The point defect V_As[0] in tetragonal zirconium palladium arsenide (ZrPd5As) (space group P4/mmm) (28-atom supercell) was studied in hybrid DFT (HSE06), where its average DOS within approximately ±0.4 eV of the Fermi level equals 0.194 states/eV per atom.
The point defect Cu_Au in tetragonal intermetallic NiAu2In (space group P4/mmm) (1/16 substitution) was studied in DFT (LDA) (remark: doubtful: it includes the strain energy of another functional's geometry), where its ΔE_sub equals 0.13 eV.
The (11-20) facet of rhombohedral hafnium tantalum vanadium carbide (HfTaVC2) (space group R3m) (4.7 Å thick layer) was studied in r2SCAN+D3(BJ)-ATM, where its vacuum work function equals 3.33 eV.
A (100) film of NiHfAs2 (about 10 Å thick (on the ordered crystal's own axes), with Sb for the outermost As) was studied in DFT-PBEsol, where its average nearest-neighbor distance equals 2.536 Å, its thickness t measured between outermost atomic centres equals 8.660 Å and its shortest interatomic distance between a substituted site and the remainder of the film equals 2.433 Å.
A neutral La interstitial in La3W2N6 (space group I4/mmm) (33-atom cell, from the pure elements) was studied in MACE-MPA-0 (machine-learned potential), where its defect formation energy equals 3.92 eV.
Within DFT (r2SCAN), the (110) surface of MoRh3Zn2 (space group P4/mmm) (8.0 Å film) is found to have a vacuum work function of 4.76 eV.
Within DFT-PBEsol, the tetragonal intermetallic CoIn5(100) surface (space group I4/mcm) (10.4 Å thick layer) is found to have an average nearest-neighbor distance of 2.699 Å, a film thickness (nucleus to nucleus) of 9.279 Å and a shortest interatomic distance d_min of 2.633 Å.
Within DFT (r2SCAN), the point defect Zn_V[0] in tetragonal intermetallic VZn2Ga (space group P4/mmm) (32-atom supercell) is found to have an average DOS within approximately ±0.4 eV of the Fermi level of 0.374 states/eV per atom.
Within OFR2, triclinic tantalum niobium titanium carbide (Ta3Nb2TiC6) (space group P-1) is found to have an average DOS within approximately ±0.4 eV of the Fermi level of 0.341 states/eV per atom.
Within hybrid DFT (HSE06), In substituting for Mg in SrMgCu2Ga2 (space group C2/m) (1 in 4) (remark: doubtful: it includes the strain energy of another functional's geometry) is found to have a ΔE_sub of 0.44 eV.
Within DFT (LDA), the point defect Na_i[0] in trigonal sodium zirconium fluoride (Na2ZrF6) (space group P-31m) (27-atom supercell) is found to have a theoretical maximum gap around the Fermi energy of 6.946 eV and a theoretical energy gap between occupied and unoccupied states of 0.000 eV.
A neutral Au-on-Pd antisite in Ca2Pd3Au (space group R-3m) (24-atom cell) was studied in vdW-DF2, where its average DOS within approximately ±0.4 eV of the Fermi level equals 0.410 states/eV per atom.
monoclinic intermetallic NbPd (space group C2/m) was studied in r2SCAN+SOC, where its average DOS within approximately ±0.2 eV of the Fermi level equals 0.717 states/eV per atom and its ⟨v_F⟩ equals 4.234 10⁵ m/s.
the tetragonal Sc5Sb4S(110) surface (space group I4/mmm) (5.7 Å thick layer) was studied in DFT-PBEsol, where its surface energy σ equals 0.57 J/m^2.
Within DFT-PBEsol, the tetragonal intermetallic Sc2PdCu2(100) surface (space group I4/mmm) (9.9 Å thick layer) is found to have a surface energy σ of 1.87 J/m^2.
hexagonal calcium platinum phosphide (CaPtP) (space group P6_3/mmc) was studied in DFT (r2SCAN), where its cell volume per atom equals 20.0 Å³ per atom.
The (010) facet of monoclinic hafnium niobium tungsten carbide (Hf2NbWC4) (space group C2/m) (4.7 Å thick layer) was studied in hybrid DFT (HSE06) (remark: doubtful: it includes the strain energy of another functional's geometry), where its surface energy σ equals 3.48 J/m^2.
the tetragonal intermetallic LuPb2(100) surface (space group I4/mmm) (7.7 Å thick layer) was studied in MS0, where its average DOS within approximately ±0.2 eV of the Fermi level equals 1.020 states/eV per atom.
The point defect Co_Mn in tetragonal strontium manganese nickel arsenide (SrMnNiAs2) (space group I-4m2) (1/5 substitution) was studied in DFT-PBEsol, where its ΔE_sub equals -0.02 eV.
Within DFT (r2SCAN), the hexagonal intermetallic TiCu2(10-10) surface (space group P6_3/mmc) (12.5 Å thick layer) is found to have a vacuum work function of 3.91 eV.
Within TASK, tetragonal barium terbium niobium oxide (Ba2TbNbO6) (space group I4/m) is found to have a magnetic moment per atom of 0.60 μB per atom.
The point defect Hf_Zr (next to 6 Au and 4 Pt) in tetragonal intermetallic Zr2PtAu3 (space group P4mm) (1/8 substitution) was studied in DFT (r2SCAN), where its ΔE_sub equals 0.01 eV.
Within PBEsol+D3(BJ), Ga substituting for Cu in CuAlTe2 (space group I-42d) (1 in 10) (remark: doubtful: it includes the strain energy of another functional's geometry) is found to have a ΔE_sub of 1.41 eV.
Within DFT-PBEsol, the (100) surface of FePt4 (space group I4/m) (9.2 Å film) is found to have a surface energy σ of 2.57 J/m^2.